DFT results

Task: estimate the r2SCAN+rVV10 result for the CoFeTa2SiSb (031) surface (Pmn21, no. 31) (spin polarisation off) (remark: may be polar).
Answer: surface energy 2.69 J/m²

Task: estimate the DFT-HSE06 result for Sn4HfO10 (Cmmm, no. 65).
Answer: computed least direct gap 3.08 eV and computed band gap with spin-orbit coupling 3.09 eV

Q: What does r2SCAN+rVV10 give for BiLuNa2Te4 (P2/c, no. 13)?
A: The computed band gap is 2.05 eV.

Task: estimate the DFT-r2SCAN result for Mo4TaTi (P4/mmm, no. 123).
Answer: volume 16.0 Å³ per atom

Task: estimate the DFT-r2SCAN result for the ZrMg22Li3Ge13 (0001) surface (R3, no. 146) (remark: on the Mg12Zr side of (0001), N next to Zr, H to Ge and Zr).
Answer: barrier to splitting adsorbed NH3 in r2SCAN 0.90 eV, transition-state energy for splitting NH3 in r2SCAN -0.64 eV and energy of NH3's fragments side by side in r2SCAN -1.28 eV

Q: What does PBEsol (on a learned potential's structures, which DFT didn't relax again where its forces were small, with any size correction from that potential's own relaxations) give for RuTiO3 (R-3, no. 148) (ion: O, by: vacancy, directions: 1) (remark: here with no correction for the supercell's size)?
A: The migration barrier for O by vacancies along the easiest path is 1.37 eV.

Q: What does DFT-r2SCAN give for BaVO6As (P21/c, no. 14)?
A: The shear modulus is 31 GPa and the Young's modulus is 80 GPa.

Task: estimate the DFT-r2SCAN result for Ca2Bi2O7 (P3121).
Answer: density 6.54 g/cm³, energy above competing phases -24 meV/atom and cohesive energy 4.47 eV/atom

Task: estimate the DFT-PBEsol result for Ba2ZnHfGeO3 (P4/nmm).
Answer: shear modulus 60 GPa and Young's modulus 149 GPa

Q: What does DFT-r2SCAN give for the (0001) surface of Al3BC (P63/mmc) (remark: may be polar)?
A: The surface energy is 1.81 J/m².

Task: estimate the G0W0 from r2SCAN, before the exciton result for WMg3N4 (I-42m, no. 121).
Answer: computed band gap by G0W0, before the exciton 4.66 eV

Q: What does r2SCAN+U+rVV10 give for the (111) surface of CuPd(HCO3)(NO3)3 (P21) (remark: perhaps lowered by a distortion)?
A: The surface energy is 0.30 J/m².

Task: estimate the the study of a defect (r2SCAN, along one configuration coordinate) result for N on O's site in scheelite-type LuVO4 (I41/a).
Answer: defect's Huang-Rhys factor 12.3 and room-temperature width of the acceptor's emission band 0.65 eV

Q: What does DFT-r2SCAN give for Sn2Pt5 (P4/mmm, no. 123)?
A: The density is 16.37 g/cm³, the energy above competing phases is 34 meV/atom, the cohesive energy is 5.35 eV/atom and the states at Fermi level is 0.18 per eV per atom.

Q: What does DFT-r2SCAN give for C54 Al2Ru?
A: The bulk modulus is 184 GPa.

Task: estimate the DFT-r2SCAN result for the Cu26NiGe3 (001) surface (Pm, no. 6) (remark: on the first side of (001), O next to Cu, H to Cu and Ni).
Answer: barrier to splitting gaseous H2O in r2SCAN 0.27 eV, barrier to splitting adsorbed H2O in r2SCAN 0.74 eV, transition-state energy for splitting H2O in r2SCAN 0.27 eV and energy of H2O's fragments side by side in r2SCAN -0.71 eV

Task: estimate the DFT-r2SCAN result for ZrGe2 (zirconium digermanide) (Fddd, no. 70).
Answer: shear modulus 88 GPa and Young's modulus 212 GPa

Task: estimate the r2SCAN+rVV10 result for (N2O)(CF4)2(PF5)5 (Cm).
Answer: shear modulus 5 GPa and Young's modulus 12 GPa

Task: estimate the r2SCAN+rVV10 result for ordered Ga0.25Al0.75Sb (I-42m, no. 121).
Answer: density 4.56 g/cm³, energy above competing phases 2 meV/atom and cohesive energy 3.40 eV/atom

Q: What does DFT-r2SCAN give for the oxygen self-interstitial (O_i) in Cs2SnO3 (cesium stannate) (Cmcm, no. 63)?
A: The binding energy of one added O atom is -0.34 eV, the volume that one added O atom takes up is 11.7 Å³ and the change of the cell's net moment with one O atom added is 0.00 μB.

Task: estimate the DFT-PBEsol result for AuCa3N (Pm-3m, no. 221).
Answer: shear modulus 34 GPa and Young's modulus 86 GPa

Q: What does DFT-r2SCAN give for Zn7Mg24PbO32 (Pm-3m, no. 221)?
A: The bulk modulus is 166 GPa.

Q: What does DFT-r2SCAN give for Al10Ni16CsTe2 (P4/mmm, no. 123)?
A: The mean surface energy of the equilibrium shape is 0.61 J/m², the share of the equilibrium shape on its main form of face is 71 %, the flatness of the equilibrium shape is 4.93, the elongation of the equilibrium shape is 1, the sphericity of the equilibrium shape is 0.61 and the formation energy of a 5 nm particle is -0.454 eV per atom.

Task: estimate the DFT-r2SCAN result for Ni6TlInN2 (Fm-3m).
Answer: bulk modulus 199 GPa

Q: What does DFT-r2SCAN give for a (100) slab of Ca2As2O7 (calcium pyroarsenate) (P21, no. 4)?
A: The surface energy is 0.74 J/m².

Q: What does DFT-r2SCAN give for W11HfLu7SbO48 (P1, no. 1)?
A: The bulk modulus is 92 GPa.

Task: estimate the DFT-HSE06 result for Ca4Ga4Al2O14 (C2, no. 5).
Answer: computed band gap with spin-orbit coupling 4.49 eV and energy above competing phases 21 meV/atom

Task: estimate the r2SCAN+rVV10 result for AlGaCuAgS4 (I-4, no. 82).
Answer: shear modulus 27 GPa and Young's modulus 74 GPa

In the lab, CuAlTe2 (chalcopyrite, I-42d) shows a density of 5.5 g/cm³.
Task: estimate the r2SCAN+rVV10 result for CuAlTe2 (copper aluminum ditelluride) (P-42m, no. 111).
Answer: density 5.43 g/cm³, energy above competing phases 65 meV/atom and cohesive energy 3.55 eV/atom

Q: What does r2SCAN+rVV10 give for B14As3P11 (P3m1, no. 156)?
A: The bulk modulus is 165 GPa.

Task: estimate the HSEsol result for ScCu2YTe4 (P2/m, no. 10) (spin polarisation off).
Answer: volume 26.6 Å³ per atom

In experiments on Hf (P63/mmc), the cohesive energy is 619.4 kJ/mol. In experiments on Hf (hexagonal, P63/mmc), the density is 13.28 g/cm³ (293 K).
Task: estimate the DFT-r2SCAN result for Hf (hafnium) (Imm2, no. 44).
Answer: density 12.79 g/cm³, energy above competing phases 117 meV/atom, cohesive energy 6.24 eV/atom and states at Fermi level 0.73 per eV per atom